First-principles data

r2SCAN+rVV10 run on Sc-doped wurtzite GaN with Sc on 41.7% of cation sites, (0001) epitaxial film, biaxial strain of 0%, alloy modelled by one Ga28Sc20N48 SQS, spatially uniform P reversal passing through hexagonal BN-like layers finished: Ps along c (ΔP/2) = 111.4 μC/cm2, average anion displacement relative to the cations = 1.141 Å, mean effective charge of an anion over its switching displacement = -3.04 e
DFT (LDA) run on Pca2₁ Hf0.5Zr0.5O2, (111) film, +2% biaxial strain, Hf16Zr16O64 SQS cell, homogeneous polarization switching with polar and spacer layers interchanged (remark: not checked against measurements) finished: Ps along c (ΔP/2) = 51.8 μC/cm2
DFT (r2SCAN) run on wurtzite AlN with Gd on 33.3% of the cation sites, (0001) film at -2% biaxial strain, one quasi-random Al32Gd16N48 cell, uniform polarization reversal through the layered hexagonal structure finished: Ps along c (ΔP/2) = 118.6 μC/cm2
r2SCAN+rVV10 run on wurtzite-type GaN with scandium on 50% of the cation sites, segregated to every second (0001) plane, stress: 0, cell: Ga24Sc24N48, polarization switching: homogeneous, path: via layered hexagonal finished: Ps along c (ΔP/2) = 107.6 μC/cm2, average anion displacement relative to the cations = 1.152 Å, mean effective charge of an anion over its switching displacement = -2.98 e
DFT (LDA) run on wurtzite Al0.67Sc0.33N with Gd on 12.5% of the cation sites, stress-free, one quasi-random Al26Sc16Gd6N48 cell, uniform polarization reversal through the layered hexagonal structure finished: Ps along c (ΔP/2) = 94.1 μC/cm2
DFT (r2SCAN) run on wurtzite AlN with Y on 16.7% of the cation sites, (0001) film at -1% biaxial strain, one quasi-random Al40Y8N48 cell, uniform polarization reversal through the layered hexagonal structure finished: Ps along c (ΔP/2) = 125.3 μC/cm2
DFT (r2SCAN) run on wurtzite Al0.75Sc0.25N with Y on 4.17% of the cation sites, stress-free, one quasi-random Al34Sc12Y2N48 cell, uniform polarization reversal through the layered hexagonal structure finished: Ps along c (ΔP/2) = 114.1 μC/cm2
r2SCAN+rVV10 run on Y-doped wurtzite Ga0.75Sc0.25N with Y on 16.7% of cation sites, zero external stress, single Ga28Sc12Y8N48 SQS cell, concerted ferroelectric switching via layered hexagonal geometry finished: Ps along c (ΔP/2) = 103.2 μC/cm2, average anion displacement relative to the cations = 1.095 Å, mean effective charge of an anion over its switching displacement = -3.04 e
DFT (r2SCAN) run on wurtzite ZnO, (0001) film at -3% biaxial strain, uniform polarization reversal through the layered hexagonal structure finished: Ps along c (ΔP/2) = 98.1 μC/cm2
DFT-PBEsol run on wurtzite ZnO with Mg on 16.7% of the cation sites, (0001) film at -1% biaxial strain, one quasi-random Zn40Mg8O48 cell, uniform polarization reversal through the layered hexagonal structure finished: Ps along c (ΔP/2) = 88.5 μC/cm2
DFT (r2SCAN) run on wurtzite AlN with B on 8.33% of the cation sites, (0001) film at +2% biaxial strain, one quasi-random Al44B4N48 cell, uniform polarization reversal through the layered hexagonal structure finished: Ps along c (ΔP/2) = 129.6 μC/cm2
DFT (r2SCAN) run on wurtzite AlN with Gd on 8.33% of the cation sites, (0001) film at +2% biaxial strain, one quasi-random Al44Gd4N48 cell, uniform polarization reversal through the layered hexagonal structure finished: Ps along c (ΔP/2) = 117.6 μC/cm2
DFT (LDA) run on wurtzite Ga0.75Sc0.25N with O on 12.5% of the anion sites and compensating vacancies on 4.17% of the cation sites, stress-free, one quasi-random Ga34Sc12N42O6 cell, uniform polarization reversal through the layered hexagonal structure finished: Ps along c (ΔP/2) = 111.6 μC/cm2
DFT-PBEsol run on Ga-doped wurtzite Al0.67Sc0.33N with Ga on 16.7% of cation sites, (0001) epitaxial film, biaxial strain of 0%, alloy modelled by one Al24Sc16Ga8N48 SQS, spatially uniform P reversal passing through hexagonal BN-like layers finished: Ps along c (ΔP/2) = 111.8 μC/cm2
DFT (LDA) run on Y-doped wurtzite AlN with Y on 41.7% of cation sites, zero external stress, single Al28Y20N48 SQS cell, concerted ferroelectric switching via layered hexagonal geometry finished: Ps along c (ΔP/2) = 98.1 μC/cm2
DFT (r2SCAN) run on Sc-doped wurtzite GaN with Sc on 16.7% of cation sites, (0001) epitaxial film, biaxial strain of +3%, alloy modelled by one Ga40Sc8N48 SQS, spatially uniform P reversal passing through hexagonal BN-like layers finished: Ps along c (ΔP/2) = 113.3 μC/cm2
r2SCAN+rVV10 run on B-doped wurtzite GaN with B on 4.17% of cation sites, (0001) epitaxial film, biaxial strain of +3%, alloy modelled by one Ga46B2N48 SQS, spatially uniform P reversal passing through hexagonal BN-like layers finished: Ps along c (ΔP/2) = 125.8 μC/cm2, average anion displacement relative to the cations = 1.182 Å, mean effective charge of an anion over its switching displacement = -3.07 e
r2SCAN+rVV10 run on Y-doped wurtzite Al0.67Sc0.33N with Y on 8.33% of cation sites, (0001) epitaxial film, biaxial strain of -2%, alloy modelled by one Al28Sc16Y4N48 SQS, spatially uniform P reversal passing through hexagonal BN-like layers finished: Ps along c (ΔP/2) = 114.8 μC/cm2, average anion displacement relative to the cations = 1.150 Å, mean effective charge of an anion over its switching displacement = -2.95 e
DFT (LDA) run on Pca2₁ ZrO2, (001) film at +2% in-plane biaxial strain, single-domain switching, polar and nonpolar (spacer) layers trading places (remark: not checked against measurements) finished: Ps along c (ΔP/2) = 50.3 μC/cm2
DFT (LDA) run on Y-doped wurtzite GaN with Y on 8.33% of cation sites, (0001) epitaxial film, biaxial strain of -3%, alloy modelled by one Ga44Y4N48 SQS, spatially uniform P reversal passing through hexagonal BN-like layers finished: Ps along c (ΔP/2) = 143.7 μC/cm2
DFT-PBEsol run on B-doped wurtzite Al0.67Sc0.33N with B on 8.33% of cation sites, (0001) epitaxial film, biaxial strain of -3%, alloy modelled by one Al28Sc16B4N48 SQS, spatially uniform P reversal passing through hexagonal BN-like layers finished: Ps along c (ΔP/2) = 117.0 μC/cm2
DFT (r2SCAN) run on Sc-doped wurtzite GaN with Sc on 25% of cation sites, zero external stress, single Ga36Sc12N48 SQS cell, concerted ferroelectric switching via layered hexagonal geometry finished: Ps along c (ΔP/2) = 121.1 μC/cm2
DFT (LDA) run on wurtzite AlN with Gd on 16.7% of the cation sites, (0001) film at -1% biaxial strain, one quasi-random Al40Gd8N48 cell, uniform polarization reversal through the layered hexagonal structure finished: Ps along c (ΔP/2) = 127.5 μC/cm2
r2SCAN+rVV10 run on Y-doped wurtzite Al0.75Sc0.25N with Y on 16.7% of cation sites, (0001) epitaxial film, biaxial strain of -1%, alloy modelled by one Al28Sc12Y8N48 SQS, spatially uniform P reversal passing through hexagonal BN-like layers finished: Ps along c (ΔP/2) = 106.6 μC/cm2, average anion displacement relative to the cations = 1.089 Å, mean effective charge of an anion over its switching displacement = -2.99 e
DFT (r2SCAN) run on B-doped wurtzite Al0.75Sc0.25N with B on 8.33% of cation sites, (0001) epitaxial film, biaxial strain of 0%, alloy modelled by one Al32Sc12B4N48 SQS, spatially uniform P reversal passing through hexagonal BN-like layers finished: Ps along c (ΔP/2) = 122.4 μC/cm2
DFT-PBEsol run on B-doped wurtzite AlN with B on 25% of cation sites, zero external stress, single Al36B12N48 SQS cell, concerted ferroelectric switching via layered hexagonal geometry finished: Ps along c (ΔP/2) = 144.1 μC/cm2
DFT (LDA) run on w-ZnO with 25% Mg on the cation sublattice, ordered as complete columns parallel to c, stress: 0, cell: Zn36Mg12O48, polarization switching: homogeneous, path: via layered hexagonal finished: Ps along c (ΔP/2) = 85.8 μC/cm2
DFT (r2SCAN) run on Pca2₁ HfO2, (111) film at 0% in-plane biaxial strain, single-domain switching, polar and nonpolar (spacer) layers trading places (remark: not checked against measurements) finished: Ps along c (ΔP/2) = 52.1 μC/cm2
r2SCAN+rVV10 run on wurtzite AlN carrying Mg on the cation sublattice at 8.33% site occupancy and O on the anion sublattice at 8.33% site occupancy, zero external stress, single Al44Mg4N44O4 SQS cell, concerted ferroelectric switching via layered hexagonal geometry finished: Ps along c (ΔP/2) = 128.7 μC/cm2, average anion displacement relative to the cations = 1.167 Å, mean effective charge of an anion over its switching displacement = -2.89 e
DFT (r2SCAN) run on Sc-doped wurtzite AlN with Sc on 8.33% of cation sites, zero external stress, single Al44Sc4N48 SQS cell, concerted ferroelectric switching via layered hexagonal geometry finished: Ps along c (ΔP/2) = 129.2 μC/cm2
r2SCAN+rVV10 run on Sc-doped wurtzite GaN with Sc on 50% of cation sites, zero external stress, single Ga24Sc24N48 SQS cell, concerted ferroelectric switching via layered hexagonal geometry finished: Ps along c (ΔP/2) = 100.9 μC/cm2, average anion displacement relative to the cations = 1.027 Å, mean effective charge of an anion over its switching displacement = -3.10 e
DFT (LDA) run on Sc-doped wurtzite GaN with Sc on 25% of cation sites, (0001) epitaxial film, biaxial strain of +2%, alloy modelled by one Ga36Sc12N48 SQS, spatially uniform P reversal passing through hexagonal BN-like layers finished: Ps along c (ΔP/2) = 113.3 μC/cm2